Computed values

With MACE-MPA-0+D3(BJ) (machine-learned potential), we obtain for a (11-20)-oriented surface of Cd2PCl [No. 156] (8.6 Å film) a surface energy of 0.28 J/m2.
With PBE, we obtain for a (111)-oriented surface of Au3Cd [No. 221] (7.3 Å film) a surface energy of 0.60 J/m2.
With PBE, we obtain for a (11-20)-oriented surface of MgHgZn2O4 [No. 156] (5.0 Å film) a surface energy of 0.70 J/m2.
With r2SCAN, we obtain for a (010)-oriented surface of CoNiSi2 [No. 31] (15.4 Å film) (remark: doubtful: it includes the strain energy of another functional's geometry) a surface energy of 2.87 J/m2.